First-principles data

Calculations on C substituting for O, with H added, near the a-HfO2/a-InGaZnO4 interface (in the amorphous InGaZnO4, 3.1 Å away from interface 1) with DFT (r2SCAN) (remark: one site in one model; includes a wider rearrangement of the stack; its depth differs with its charge; not checked against measurements) yield a H binding energy at fixed charge state q = +2 (free-atom reference, positive = bound) of 1.52 eV, a H binding energy at fixed charge state q = +1 (free-atom reference, positive = bound) of 3.76 eV and a H binding energy at fixed charge state q = 0 (free-atom reference, positive = bound) of 3.00 eV.
Calculations on V_O + H near the interface of a-Al2O3 on bixbyite In2O3(001) (in the amorphous Al2O3, 0.0 Å away from interface 2) with hybrid DFT (HSE06) (remark: one site in one model; a nearby site is lower; a lower state of another sort isn't counted; the passivant doesn't stay bonded at the defect; its depth differs with its charge; not checked against measurements) yield a H binding energy at fixed charge state q = +1 (free-atom reference, positive = bound) of 3.72 eV.
Calculations on C on Si's site with added H near the interface of pseudomorphic Si0.75Ge0.25 on Si(001) (3.4 angstroms inside the silicon from interface 1) with hybrid DFT (HSE06) (remark: one site in one model; not checked against measurements) yield a H binding energy at fixed charge state q = 0 (free-atom reference, positive = bound) of 1.65 eV, a binding energy relative to an isolated H atom (positive if bound) with the Fermi level at the valence band maximum of Si0.75Ge0.25 of 1.65 eV, an E_bind(H) (isolated-atom reference, exothermic positive, EF at midgap of Si0.75Ge0.25) of 1.65 eV and an Eb vs. free H atom (EF = Ec of Si0.75Ge0.25, > 0 if bound) of 1.76 eV.
Calculations on Cu replacing one Si atom near the interface of the SiO2/Si(001) stack after H addition (3.6 angstroms inside the silicon from interface 1) with hybrid DFT (HSE06) (remark: one site in one model; not checked against measurements) yield a H binding energy at fixed charge state q = 0 (free-atom reference, positive = bound) of 2.87 eV, a H binding energy at fixed charge state q = -1 (free-atom reference, positive = bound) of 2.53 eV, a H binding energy at fixed charge state q = -2 (free-atom reference, positive = bound) of 2.56 eV, a dissociation energy to release a free H atom with the Fermi level at the VBM of Si (positive if bound) of 2.87 eV, a binding energy referenced to a single H atom in vacuum (Fermi level midway between the Si VBM and CBM, positive for exothermic binding) of 2.61 eV and a H binding energy with respect to the isolated atom, Fermi energy at the conduction-band edge of Si (positive if binding is favourable) of 2.53 eV.
With HISS, we obtain for P replacing one Si atom near the interface of the Al2O3/Si(001) stack after H addition (3.2 Å deep in Si, interface 1, top Al2O3/Si(001) interface) (remark: one site in one model; includes a wider rearrangement of the stack; the passivant doesn't stay bonded at the defect; not checked against measurements) a dissociation energy to release a free H atom with the Fermi level at the VBM of Si (positive if bound) of 1.27 eV, a binding energy referenced to a single H atom in vacuum (Fermi level midway between the Si VBM and CBM, positive for exothermic binding) of 1.44 eV and a H binding energy with respect to the isolated atom, Fermi energy at the conduction-band edge of Si (positive if binding is favourable) of 2.15 eV.
With HISS, we obtain for C substituting for O, with H added, near the a-SiO2/a-InGaZnO4 interface (in the amorphous InGaZnO4, 2.5 Å away from interface 2) (remark: one site in one model; includes a wider rearrangement of the stack; an unsure charge correction; not checked against measurements) a H binding energy at fixed charge state q = +4 (free-atom reference, positive = bound) of 1.56 eV and a H binding energy at fixed charge state q = +2 (free-atom reference, positive = bound) of 2.68 eV.
With r2SCAN+rVV10, we obtain for an O dangling bond (backed by one Al) with added H near the interface of amorphous Al2O3 on monolayer WSe2 (in the amorphous Al2O3, 1.0 Å away from interface 2) (remark: one site in one model; a lower structure may be missing; not checked against measurements) a H binding energy at fixed charge state q = 0 (free-atom reference, positive = bound) of 5.17 eV.
With DFT (r2SCAN), we obtain for an N vacancy with added H near the Al2SiO5/GaN(0001) interface (N-face GaN(000-1)/Al2SiO5, interface no. 2, 0.8 Å on the GaN side) (remark: one site in one model; includes a wider rearrangement of the stack; its depth differs with its charge; not checked against measurements) a H binding energy at fixed charge state q = 0 (free-atom reference, positive = bound) of 3.21 eV and an Eb vs. free H atom (EF = Ec of GaN, > 0 if bound) of 2.77 eV.
With hybrid DFT (HSE06), we obtain for N on O's site with added H near the interface of amorphous Al2O3 on amorphous InGa3Zn2O8 (0.2 Å into the amorphous InGa3Zn2O8 from interface 1) (remark: one site in one model; includes a wider rearrangement of the stack; an unsure charge correction; the passivant doesn't stay bonded at the defect; not checked against measurements) a H binding energy at fixed charge state q = +4 (free-atom reference, positive = bound) of 3.98 eV.
Calculations on C substituting for O, with H added, near the a-Al2O3/a-In3GaZn2O8 interface (in the amorphous Al2O3, 0.3 Å away from interface 1) with hybrid DFT (HSE06) (remark: one site in one model; not checked against measurements) yield a H binding energy at fixed charge state q = -1 (free-atom reference, positive = bound) of 3.87 eV.
Calculations on Mg on Ga's site with added H near the interface of Al2O3 on GaN(0001) (6.2 Å into the GaN from interface 1, the Ga face, (0001), of GaN against Al2O3) with hybrid DFT (HSE06) (remark: one site in one model; not checked against measurements) yield a H binding energy at fixed charge state q = 0 (free-atom reference, positive = bound) of 3.83 eV, a binding energy relative to an isolated H atom (positive if bound) with the Fermi level at the valence band maximum of GaN of 3.83 eV, an E_bind(H) (isolated-atom reference, exothermic positive, EF at midgap of GaN) of 2.31 eV and an Eb vs. free H atom (EF = Ec of GaN, > 0 if bound) of 0.71 eV.
With HISS, we obtain for Si on Ga's site with added H near the interface of Si3N4 on the polar faces of GaN (Ga-face GaN(0001)/Si3N4, interface no. 1, 5.9 Å on the GaN side) (remark: one site in one model; not checked against measurements) an Eb vs. free H atom (EF = Ec of GaN, > 0 if bound) of 1.48 eV.
Calculations on V_O + H near the HfO2/Si(001) interface (2.7 Å into amorphous HfO2 from interface 1, the upper Si(001) face against HfO2) with hybrid DFT (HSE06) (remark: one site in one model; a nearby site is lower; a lower state of another sort isn't counted; not checked against measurements) yield a H binding energy at fixed charge state q = +1 (free-atom reference, positive = bound) of 3.60 eV.
With DFT (r2SCAN), we obtain for oxygen-vacancy–hydrogen complex near the interface of an amorphous La2O3 film on amorphous SiO2 (in the amorphous La2O3, 2.4 Å away from interface 1) (remark: one site in one model; a lower structure may be missing; the passivant doesn't stay bonded at the defect; an unsure charge correction; its depth differs with its charge; not checked against measurements) an energy released on binding a free H atom, with the Fermi level at the valence-band maximum of amorphous La2O3 of 5.13 eV and an energy gain on capture of a free H atom (positive if bound), Fermi level at the centre of the a-La2O3 gap of 3.27 eV.
Calculations on C on O's site with added H near the interface of amorphous Al2O3 on β-Ga2O3(-201) (β-Ga2O3, 0.8 Å from interface 1) with hybrid DFT (HSE06) (remark: one site in one model; not checked against measurements) yield a H binding energy at fixed charge state q = 0 (free-atom reference, positive = bound) of 2.25 eV, a H binding energy at fixed charge state q = -1 (free-atom reference, positive = bound) of 3.66 eV and a binding energy (positive if bound) relative to a free H atom (Fermi level at the CBM of β-Ga2O3) of 3.66 eV.
With hybrid DFT (HSE06), we obtain for Ge on Zn's site with added H near the interface of amorphous HfO2 on amorphous InGaZn4O7 (1.7 Å into the amorphous InGaZn4O7 from interface 1) (remark: one site in one model; not checked against measurements) an energy released on binding a free H atom, with the Fermi level at the valence-band maximum of amorphous InGaZn4O7 of 5.35 eV, an energy gain on capture of a free H atom (positive if bound), Fermi level at the centre of the a-InGaZn4O7 gap of 4.12 eV and an energy gain on capture of a free H atom (positive if bound), Fermi level at the a-InGaZn4O7 conduction band minimum of 2.88 eV.
With HSE06+D3(BJ), we obtain for an S vacancy with added H near the interface of amorphous Al2O3 on monolayer MoS2 (1.5 Å into the monolayer MoS2 from interface 1) (remark: one site in one model; the passivant doesn't stay bonded at the defect; its depth differs with its charge; not checked against measurements) a H binding energy at fixed charge state q = +1 (free-atom reference, positive = bound) of 3.66 eV and a binding energy of H relative to the free atom (positive = bound), Fermi energy at the valence band edge of monolayer MoS2 of 3.66 eV.
Calculations on Ti replacing one Si atom near the interface of the Si4O5N2/Si(001) stack after H addition (3.1 angstroms inside the silicon from interface 1) with hybrid DFT (HSE06) (remark: one site in one model; the passivant doesn't stay bonded at the defect; includes a wider rearrangement of the stack; not checked against measurements) yield a dissociation energy to release a free H atom with the Fermi level at the VBM of Si (positive if bound) of 2.27 eV.
Calculations on N substituting for O, with H added, near the a-Al2O3/a-InGaZnO4 interface (in the amorphous Al2O3, 2.7 Å away from interface 1) with HISS (remark: one site in one model; includes a wider rearrangement of the stack; an unsure charge correction; the passivant doesn't stay bonded at the defect; its depth differs with its charge; not checked against measurements) yield a H binding energy at fixed charge state q = +5 (free-atom reference, positive = bound) of 4.06 eV, an energy released on binding a free H atom, with the Fermi level at the valence-band maximum of amorphous InGaZnO4 of 5.55 eV and an energy gain on capture of a free H atom (positive if bound), Fermi level at the centre of the a-InGaZnO4 gap of 4.06 eV.